DFT results

A neutral Li-on-Ti antisite (site 3 of 3) in LiTi3O6 in R3 (40-atom cell) was studied in r2SCAN meta-GGA, where its average DOS within approximately ±0.4 eV of the Fermi level equals 0.265 states/eV per atom, its spin polarisation in the vicinity of the Fermi level equals 27.69 %, its net spin magnetization integrated over the cell equals 0.997 Bohr magnetons and its largest local spin magnetic moment μ_spin equals 0.128 Bohr magnetons. NiAs-type IrSn in P6_3/mmc was studied in r2SCAN meta-GGA, where its average DOS within approximately ±0.4 eV of the Fermi level equals 0.394 states/eV per atom.